Computed values

[r²SCAN] MgLaLuO4 [Aem2], at 6 GPa: mean electron effective mass = 1.18 m_e
[r²SCAN] ScInGa2S6 [Imm2]: mean electron effective mass = 0.19 m_e
[rev-vdW-DF2] ordered Sn0.5Ge0.5S0.5Se0.5 [Pm]: mean electron effective mass = 0.25 m_e
[PBEsol] delafossite ScCuO2 [R-3m], +3% biaxial strain in the (11-20) plane (remark: doubtful): mean electron effective mass = 0.71 m_e
[r²SCAN] Cd6S2SeTe3 [Cm], +1% biaxial strain in the (001) plane: mean electron effective mass = 0.10 m_e
[r²SCAN] hexagonal SrNiO3, -3% uniaxial strain along [1-100] (remark: doubtful): mean electron effective mass = 1.34 m_e
[LDA] FePb2C6P6 [P-3]: mean electron effective mass = 0.42 m_e
[HSE06] C5Cl3MnO5Sn [P21/c], -2% biaxial strain in the (001) plane: mean electron effective mass = 1.69 m_e
[PBEsol] Na3LuCl6 [R3]: mean electron effective mass = 0.40 m_e
[PBEsol] BaSrScNbO6 [R3]: mean electron effective mass = 0.68 m_e
[r²SCAN] LiIn2Te3I [Cm]: mean electron effective mass = 0.26 m_e
[mTASK] BaZn2Si2O7 [Cmcm]: mean electron effective mass = 0.47 m_e
[HSE06] CaInAlSe4 [I-4]: mean electron effective mass = 0.29 m_e
[WC] Tl2GeClBr3 [Immm]: mean electron effective mass = 0.14 m_e
[rVV10] C6H2F4O2 [P21/c], at 3 GPa: mean electron effective mass = 0.59 m_e
[rSCAN] CoRh3Sb4S4 [R3], on the lattice of CoRh3As4S4: mean electron effective mass = 1.97 m_e